First-principles data

A C atom (bonded to H and 2 C) of intact adsorbed hexafluoroacetylacetone (enol) on bare (111) surface of cubic bixbyite In₂O₃ (adsorption density 0.56 nm⁻²) was studied in PBEsol ΔSCF on r2SCAN+rVV10 geometries (remark: not checked against measurements), where its C 1s XPS chemical shift with respect to gaseous hfacH (C bonded to H and 2 C) equals -2.37 eV.
The point defect Au_Al in wurtzite aluminum nitride [P6₃mc, hexagonal] (charge 0, spin 1, about C1 symmetry, nucleus: Al with 4 N at 1.87 to 1.90 Å, 3.14 Å from the atom with the most spin) was studied in PBEsol on HSE06 geometries (remark: the isotropic part lacks core polarization), where its ²⁷Al isotropic hyperfine coupling constant equals -4.16 MHz and its b(²⁷Al) = (A∥ − A_iso)/2 equals 0.38 MHz.
A Ga atom (bonded to 5 O; 3.25 Å from the defect) at interstitial H (charge -1; as H on metal; nearest metals In at 1.9 Å, In at 1.9 Å, In at 2.4 Å, In at 3.1 Å and In at 3.2 Å) in amorphous In-Ga-O with In:Ga = 3:1 was studied in DFT (r2SCAN) (remark: such values missed their lab check; a learned potential made the glass; usually not the lowest form at this charge), where its nuclear quadrupole coupling constant C_Q of ⁷¹Ga equals -13.8 MHz and its electric field gradient asymmetry parameter equals 0.83.
interstitial O near the a-SiO₂/a-InGaZnO₄ interface (4.7 Å deep in amorphous InGaZnO₄ measured from interface 1, +2 state with 1 Ga, 1 In and 1 O neighbours, -2 state with 2 Ga and 2 In neighbours) was studied in hybrid DFT (HSE06) (remark: one site in one model; its depth differs with its charge), where its total spin moment in charge state +2 equals 0.00 μB, its shortest interatomic distance from the O atom to a bonded neighbor, O, charge state +2 equals 1.419 Å and its IAO-based partial atomic charge on O at total charge +2 equals -0.42 e.